Computed values

r2SCAN+rVV10 + harmonic transition-state theory on rescaled r2SCAN geometries and vibrations predicts that Cl migration by the interstitial mechanism in Nb4N3 (I4/mmm) (on the way Cl takes a site of N and pushes that atom out, in the fastest direction, along [001]) (remark: not checked against measurements; the small cell strains the saddle, raising its energy; a lower path may have been missed; most of the impurity would be trapped at vacancies, so a measured diffusivity would be lower) has a log10 of the diffusion coefficient in m²/s at 100 °C of -62.1, a log10 of the diffusion coefficient in m²/s at 400 °C of -36.9, a log10 of the diffusion coefficient in m²/s at 800 °C of -25.2, an effective activation energy of diffusivity, −kB d(ln D)/d(1/T), at 400 °C of 4.19 eV and a log₁₀ of the diffusivity prefactor in m²/s at 400 °C of -5.5.
r2SCAN + harmonic transition-state theory gives P hopping between interstitial positions in cubic AlOs (Pm-3m) (remark: not checked against measurements; most of the impurity would be trapped at vacancies, so a measured diffusivity would be lower) a log10 of the diffusion coefficient in m²/s at 100 °C of -13.5, a log10 of the diffusion coefficient in m²/s at 400 °C of -10.2, a log10 of the diffusion coefficient in m²/s at 800 °C of -8.7, an effective activation energy of diffusivity, −kB d(ln D)/d(1/T), at 400 °C of 0.55 eV and a log₁₀ of the diffusivity prefactor in m²/s at 400 °C of -6.1.
PBEsol + harmonic transition-state theory on rescaled r2SCAN geometries and vibrations gives Ar hopping between interstitial positions in cubic AlMo3 (Pm-3n) (remark: not checked against measurements; most of the impurity would be trapped at vacancies, so a measured diffusivity would be lower) a log10 of the diffusion coefficient in m²/s at 100 °C of -12.7, a log10 of the diffusion coefficient in m²/s at 400 °C of -10.1, a log10 of the diffusion coefficient in m²/s at 800 °C of -8.9, an effective activation energy of diffusivity, −kB d(ln D)/d(1/T), at 400 °C of 0.43 eV and a log₁₀ of the diffusivity prefactor in m²/s at 400 °C of -6.8.
PBEsol + harmonic transition-state theory on rescaled r2SCAN geometries and vibrations predicts that Ar hopping between interstitial positions in tetragonal IrO2 (P42/mnm) (in the fastest direction, along [001]) (remark: not checked against measurements; the small cell strains the saddle, raising its energy; most of the impurity would be trapped at vacancies, so a measured diffusivity would be lower) has a log10 of the diffusion coefficient in m²/s at 100 °C of -10.1, a log10 of the diffusion coefficient in m²/s at 400 °C of -8.6, a log10 of the diffusion coefficient in m²/s at 800 °C of -7.9, an effective activation energy of diffusivity, −kB d(ln D)/d(1/T), at 400 °C of 0.25 eV and a log₁₀ of the diffusivity prefactor in m²/s at 400 °C of -6.7.
RPBE + harmonic transition-state theory on rescaled r2SCAN geometries and vibrations gives S migration by the interstitial mechanism in Ti5Si3 (P63/mcm) (in the fastest direction, along [001]) (remark: not checked against measurements; a lower path may have been missed) a log10 of the diffusion coefficient in m²/s at 100 °C of -48.2, a log10 of the diffusion coefficient in m²/s at 400 °C of -29.5, a log10 of the diffusion coefficient in m²/s at 800 °C of -20.8, an effective activation energy of diffusivity, −kB d(ln D)/d(1/T), at 400 °C of 3.10 eV and a log₁₀ of the diffusivity prefactor in m²/s at 400 °C of -6.3.
r2SCAN + harmonic transition-state theory gives an extra O atom in amorphous W64B20N16 (mean over cells, no tunneling) (remark: not checked against measurements; a most stable site has a host atom moved to another place, and a lower one may have been missed; an unconverged hop may be higher; for H in metallic glasses such barriers are mostly above the measured ones; a learned potential made the glass; may be off by several orders of magnitude) a log₁₀ D (D in m²/s) at 25 °C of -46.0, a log₁₀ D (D in m²/s) at 100 °C of -38.1 and a log₁₀ D (D in m²/s) at 400 °C of -24.1.
r2SCAN + harmonic transition-state theory predicts that B hopping between interstitial positions in hexagonal Zr (P63/mmc) (in the slowest direction, along [001]) (remark: this method missed its lab check on diffusivities) has a log10 of the diffusion coefficient in m²/s at 100 °C of -28.0, a log10 of the diffusion coefficient in m²/s at 400 °C of -18.1, a log10 of the diffusion coefficient in m²/s at 800 °C of -13.5, an effective activation energy of diffusivity, −kB d(ln D)/d(1/T), at 400 °C of 1.64 eV and a log₁₀ of the diffusivity prefactor in m²/s at 400 °C of -5.8.
RPBE + harmonic transition-state theory on rescaled r2SCAN geometries and vibrations predicts that an additional O atom in a-Ti60Ni40 (mean over cells, no tunneling) (remark: not checked against measurements; for H in metallic glasses such barriers are mostly above the measured ones; a learned potential made the glass; may be off by several orders of magnitude) has a log₁₀ D (D in m²/s) at 25 °C of -39.4, a log₁₀ D (D in m²/s) at 100 °C of -32.8 and a log₁₀ D (D in m²/s) at 400 °C of -21.1.